DFT results

When an ordered monolayer of the phosphonic acid C2H7O3P (R-PO(OH)2 → RPO3H* + ½ H2, R = ethyl) on bare Cu(100) (4.51 molecules per nm², 2 per cell) is calculated with r2SCAN+rVV10 on rev-vdW-DF2 geometries (remark: this kind of calculation missed its lab check; such changes were mostly too negative), the work function shift relative to the uncoated surface is -0.99 eV.
When an ordered monolayer of the phosphonic acid C6H7O3P (R-PO(OH)2 → RPO3H* + H*, R = phenyl, H* on a surface anion) on bare rutile SnO$_{2}$(110) (2-molecule cell, 3.11 molecules/nm²) is calculated with BEEF-vdW on rev-vdW-DF2 geometries (remark: this kind of calculation missed its lab check; sensitive to the slab's thickness; such changes were mostly too negative; a proton has passed between the heads, so the equation gives their average form), the ΔWF upon coating (vacuum-level offset, band bending not included) is -1.72 eV.
When an ordered monolayer of the sulfonic acid C6H6O3S (R-SO3H → RSO3* + ½ H2, R = phenyl) on bare Mo(110) (3.58 molecules per nm², 1 per cell) is calculated with rev-vdW-DF2 (remark: this kind of calculation missed its lab check; such changes were mostly too negative), the work function shift relative to the uncoated surface is -2.76 eV.
We ran BEEF-vdW on rev-vdW-DF2 geometries on an ordered monolayer of the carboxylic acid C19H38O2 (R-COOH → RCOO* + H*, R = octadecyl, H* on a surface anion) on pristine AlN(10$\bar{1}$0) (2-molecule cell, 4.32 molecules/nm²) (remark: this kind of calculation missed its lab check; such changes were mostly too negative) and found that its ΔWF upon coating (vacuum-level offset, band bending not included) is -0.51 eV.
When an ordered monolayer of the amine C6H7N (R-NH2 → RNH2*, R = phenyl) on bare (111)-oriented rhodium surface (2-molecule cell, 4.02 molecules/nm²) is calculated with rev-vdW-DF2 (remark: this kind of calculation missed its lab check; such changes were mostly too negative), the work function shift relative to the uncoated surface is -2.47 eV.
When an ordered monolayer of the carboxylic acid C5H10O2 (R-COOH → RCOO* + H*, R = butyl, H* on a surface anion) on bare tetragonal SrTiO3(001), SrO-ended (3-molecule cell, 4.95 molecules/nm²) is calculated with r2SCAN+rVV10 on rev-vdW-DF2 geometries (remark: this kind of calculation missed its lab check; such changes were mostly too negative), the ΔWF upon coating (vacuum-level offset, band bending not included) is 1.92 eV.
We ran optB88-vdW on rev-vdW-DF2 geometries on an ordered monolayer of the phosphonic acid C6H2F5O3P (R-PO(OH)2 → RPO3H* + H*, R = pentafluorophenyl, H* on a surface anion) on clean wurtzite ZnO(10$\bar{1}$0) (2-molecule cell, 3.98 molecules/nm²) (remark: this kind of calculation missed its lab check; such changes were mostly too negative; protons moved, so the layer isn't quite the equation's product) and found that its ΔWF upon coating (vacuum-level offset, band bending not included) is 1.13 eV.
We ran optB88-vdW on rev-vdW-DF2 geometries on an ordered monolayer of the thiol C11H24OS (R-SH → RS* + ½ H2, R = 11-hydroxyundecyl) on bare (110)-oriented tantalum surface (1-molecule cell, 4.35 molecules/nm²) (remark: this kind of calculation missed its lab check; such changes were mostly too negative; noisy by about 0.05 eV; its size may be too small, as electrons may leak into the layer) and found that its work function shift relative to the uncoated surface is -3.19 eV.
We ran r2SCAN+rVV10 on rev-vdW-DF2 geometries on an ordered monolayer of the phosphonic acid C12H24F3O3P (R-PO(OH)2 → RPO3H* + H*, R = 12,12,12-trifluorododecyl, H* on a surface anion) on bare rutile TiO$_{2}$(110) (3-molecule cell, 3.92 molecules/nm²) (remark: this kind of calculation missed its lab check; sensitive to the slab's thickness; such changes were mostly too negative; not every molecule is bonded to the surface; protons moved, so the layer isn't quite the equation's product) and found that its ΔWF upon coating (vacuum-level offset, band bending not included) is -0.23 eV.
When an ordered monolayer of the thiol C6H5F9S (R-SH → RS* + ½ H2, R = 1H,1H,2H,2H-perfluorohexyl) on bare (111)-oriented aluminum surface (1-molecule cell, 2.42 molecules/nm²) is calculated with optB88-vdW on rev-vdW-DF2 geometries (remark: this kind of calculation missed its lab check; such changes were mostly too negative; noisy by about 0.05 eV; a thicker slab binds a little more weakly), the work function shift relative to the uncoated surface is -0.54 eV.
When an ordered monolayer of the alkyne C20H38 (C-H* + R-C≡CH → C-CH=CHR*, R = octadecyl) on H-capped diamond(111), each top C atom bonded to exactly one H (1-molecule cell, 3.65 molecules/nm²) is calculated with r2SCAN+rVV10 on rev-vdW-DF2 geometries (remark: this kind of calculation missed its lab check; such changes were mostly too negative), the ΔWF upon coating (vacuum-level offset, band bending not included) is -0.43 eV.
We ran r2SCAN+rVV10 on rev-vdW-DF2 geometries on an ordered monolayer of the carboxylic acid C19H38O2 (R-COOH → RCOO* + H*, R = octadecyl, H* on a surface anion) on bare rutile GeO$_{2}$(110) (2-molecule cell, 3.74 molecules/nm²) (remark: this kind of calculation missed its lab check; sensitive to the slab's thickness; such changes were mostly too negative) and found that its ΔWF upon coating (vacuum-level offset, band bending not included) is -2.54 eV.